Calculated properties

* interstitial-type H defect near the boundary of non-crystalline ZrO₂ on non-crystalline Al₂O₃, site in a-Al₂O₃ at 0.3 Å from interface no. 2, bound to 1 O in the +1 state and to 2 Zr in the -1 state: HISS (remark: one site in one model; a metastable level in HSE06; the H stays a proton, with its electrons on the stack's own atoms; its depth differs with its charge; the same calculation in HSE06 missed its lab check) transition level above valence band of amorphous ZrO2 (+1/0) 5.42 eV
* interstitial O near the interface of amorphous ZrO2 on amorphous SiO2, 0.8 Å into the amorphous ZrO2 from interface 1, bonded to 2 O at charge +2, bonded to 3 Zr at charge -2: r2SCAN meta-GGA (remark: one site in one model; a metastable level in HSE06; not converged with the cell's size; its depth differs with its charge; the same calculation in HSE06 missed its lab check) transition level above valence band of amorphous ZrO2 (+2/+1) 0.63 eV